Computed values

| crystal | symmetry | system | method | remark | result |
|---|---|---|---|---|---|
| AlN | - | scandium–vacancy defect pair (Sc_Al–V_Al), charge -1, spin 1, about Cs symmetry, nucleus: Al with 4 N at 1.87 to 1.89 Å, 1.89 Å from the atom with the most spin, mean of 2 alike | PBEsol on HSE06 geometries | - | e²qQ/h of ²⁷Al 3.16 MHz; spin density integrated over the atom's Voronoi cell 0.005 electrons |
| α-Al2O3 | R-3c | Rh on Al's site, charge -3, spin 1/2, about C1 symmetry, nucleus: Al with 3 O at 1.78 Å, 2.29 Å from the atom with the most spin | DFT-HSE06 | this charge is never the stable one | e²qQ/h of ²⁷Al 5.98 MHz; quadrupolar asymmetry parameter η_Q 0.20; spin density integrated over the atom's Voronoi cell -0.026 electrons; s-projected spin magnetization within the atom's PAW sphere -0.006 electrons; atomic p spin population ρ_p (PAW sphere) -0.007 electrons; d-orbital spin population in the atom's PAW sphere -0.003 electrons |